{"formula": "non-resonant production of the fragment ion pair Mo⁻ + PH3⁺ by electron impact on gaseous Mo(PH3)", "xc": "r2SCAN-D4//ωB97X-D3(BJ)", "remark": "not checked against measurements; a species has a lower, rearranged form", "thermodynamic threshold (T = 0 K) [eV]": 9.55}
{"formula": "the gas-phase dissociative electron attachment e⁻ + Ru(CO)4(OH2) → Ru(CO)4⁻ + H2O", "xc": "B2GP-PLYP-D3(BJ)//ωB97X-D3(BJ)", "remark": "not checked against measurements", "thermodynamic threshold (T = 0 K) [eV]": -1.70}
{"formula": "electron attachment to an isolated WCl4(NH2) molecule with dissociation into neutral WCl4 and the NH2⁻ anion", "xc": "PBE0-D3(BJ)//ωB97X-D3(BJ)", "remark": "not checked against measurements", "thermodynamic threshold (T = 0 K) [eV]": 2.55}
{"formula": "Cl⁻ production by DEA to gas-phase AlH2Cl with AlH2 as the neutral fragment", "xc": "ωB97M-V//ωB97X-D3(BJ)", "remark": "not checked against measurements", "thermodynamic threshold (T = 0 K) [eV]": 1.63}